DFT results

compound & case & theory & result \\
\hline
Si(100)-(2×1), with one Cl on each dimer atom & etch step (*Si)2(*SiCl)Si• + HCl(g) → (*Si)2(*SiCl)SiCl + H(g) (the dangling bond taking Cl from HCl), 1.18 nm² cell & r2SCAN+rVV10 & length of the new Si-Cl bond in the product 2.06 Å \\
α-cristobalite SiO2(101) with 4.9 single silanols per nm² & etch step (*O)3Si(CF3) + HCl(g) → (*O)2SiCl(CF3) + *OH (HCl breaking the Si-O back bond), 1.63 nm² cell & r2SCAN+rVV10 & length of the new Si-Cl bond in the product 2.06 Å; length of the new O-H bond in the product 0.97 Å \\